We ran RPBE on Mg2TiSiO6 (R3, No. 146) (uniaxial strain ε = -1% along [1-100]) and found that its hole effective mass (harmonic mean over directions) is 1.716 m_0, its E(ε) − E(0) is 0.836 meV/atom and its uniaxial stress (+ tensile, − compressive) is -2.674 GPa. When ZrBeSi (P63/mmc) (-1% biaxial strain in the (11-20) plane) is calculated with DFT-PBEsol, the lattice strain perpendicular to the (11-20) planes is 0.451 %. When Na5NiSN2 (P4/mmm, No. 123) is calculated with DFT (LDA), the calculated energy gap is 0.00 eV. When yttrium scandium aluminum nitride (YScAl2N4) (P2/m, No. 10) (-1.5% (001) biaxial strain) is calculated with DFT (LDA), the lattice parameter a is 5.206 angstrom, the cell parameter along the b axis is 3.048 angstrom, the unit-cell edge length c is 5.386 angstrom, the volumetric mass density is 5.021 g/cm^3, the average nearest-neighbor distance ⟨dNN⟩ is 2.109 angstrom and the shortest N–neighbor distance in the first coordination shell is 2.058 angstrom. When Al4P3As (R3m, No. 160) is calculated with PBE+D3(BJ) (remark: doubtful: it includes the strain energy of another functional's geometry), the formation energy per atom is -0.53 eV atom⁻¹. When intermetallic PtNi2CuAl2 (P4mm, No. 99) is calculated with PET-OMat-S (machine-learned potential), the mean atomic volume is 12.6 Å3/atom. We ran DFT-PBEsol on scandium tantalum hydride (ScTaH2) (Pmmm, No. 47) (-0.75% (001) biaxial strain) and found that its calculated energy gap is 0.00 eV. When GaVS2Se2 (P2/m, No. 10) is calculated with r²SCAN+rVV10, the total magnetic moment per atom is 0.10 μB per atom. When indium gallium oxide (InGaO3) (C2/m, No. 12) is calculated with DFT-r2SCAN, the shortest O–neighbor distance in the first coordination shell is 1.833 angstrom and the largest O–ligand distance in the first coordination shell is 2.366 angstrom. When intermetallic AlAg3 (Pm-3m, No. 221) is calculated with PET-OMat-S (machine-learned potential), the softest optical mode frequency at q = 0 (negative if unstable) is 86.98 cm^-1. As measured, unstrained SnS2 (P-3m1) has a band gap of 2.17 eV. When 2H-tin(IV) sulfide (P-3m1, No. 164) (-2.4% (0001) biaxial strain) is calculated with HSE06@PBE, the calculated energy gap is 2.12 eV. When 3C-SiC (F-43m) (+1% biaxial strain in the (111) plane) is calculated with EDIP (force field), the E(ε) − E(0) is 3.253 meV/atom and the avg. in-plane stress (+ = tension) is 4.959 GPa.